First-principles data

## Mo3S3Se2Te (space group No. 156), +0.8% axial strain in the [1-100] direction
GFN1-xTB (tight binding) results
remark: doubtful: it relaxed to a cell whose proportions differ from the given one's by over 8%
volume per atom: 18.7 Å^3/atom

## MnSnF6 (space group P-1)
DFT-HSE06 results
remark: not the ground state; without LO-TO splitting
top zone-centre optical mode: 621 cm⁻¹